| Compound | System | Theory | Energy relative to the unstrained cell [meV/atom] | Mean in-plane stress, positive in tension [GPa] |
|---|---|---|---|---|
| CuPt-ordered In$_2$PAs | (0001)-plane biaxial strain: +1% | MACE-MPA-0 (machine-learned potential) | 2.027 | 1.143 |